{"compound": "atomic C on the Si-terminated MnP-type RhSi(011) surface", "system": "b < a < c setting, C coverage 1.3 nm⁻², lowest-energy site", "method": "r²SCAN+rVV10 on rescaled rev-vdW-DF2 geometries", "remark": "the same calculation in rev-vdW-DF2 missed its lab check on pure metals", "Ead for CH4(g) → C(ad) + 2 H2(g) (Ead < 0 exothermic) [eV]": 2.98}